Computed values

Crystal  Symmetry  System  Functional  Remark  Result
rutile titania  P4_2/mnm  Ni substituting for Ti, charge +1, spin 1/2, about C1 symmetry, nucleus: Ni with 6 O at 1.85 to 1.89 Å, part of the defect, 1.85 Å from the atom with the most spin  HSE  transition-metal guests' couplings missed their lab check; this charge is never the stable one; the ground state is unsure  isotropic component of the nickel-61 hyperfine tensor 18.2 MHz; dipolar hyperfine parameter T for ⁶¹Ni (A_∥ = A_iso + 2T) -1.74 MHz
diamond cubic Si  Fd-3m  In on Si's site next to interstitial Ni, charge 0, spin 1/2, about Cs symmetry, nucleus: Ni with 5 Si at 2.27 to 2.37 Å and 1 In at 2.53 Å, part of the defect and with the most spin  HSE  transition-metal guests' couplings missed their lab check; much of the isotropic part may be the PAW potential's error; the orbital term is left out, and may be large  isotropic component of the nickel-61 hyperfine tensor 55.2 MHz
rutile GeO2  P42/mnm  Ni on Ge's site, charge -2, spin 1, about D2h symmetry, nucleus: Ni with 6 O at 1.99 to 2.01 Å, part of the defect and with the most spin  r²SCAN on HSE06 geometries  transition-metal guests' couplings missed their lab check; much of the isotropic part may be the PAW potential's error; the orbital term is left out, and may be large  isotropic component of the nickel-61 hyperfine tensor 63.6 MHz
C-type yttrium(III) oxide  -  Ni substituting for Y, charge -2, spin 1/2, on the Y site with 6 O at a mean 2.28 Å, about C1 symmetry, nucleus: Ni with 3 O at 2.01 to 2.06 Å, part of the defect and with the most spin  PBEsol on HSE06 geometries  transition-metal guests' couplings missed their lab check; much of the isotropic part may be the PAW potential's error; the orbital term is left out, and may be large  isotropic component of the nickel-61 hyperfine tensor 80.2 MHz